With DFT (PBEsol), we obtain for Sn at the Σ3 (112)[1-10] symmetric tilt grain boundary in bcc W (one solute atom per 0.74 nm²) (remark: the same calculation in r2SCAN missed its lab check) a lowest segregation energy, referenced to a substitutional site in bulk W (negative values favour segregation) of -0.41 eV.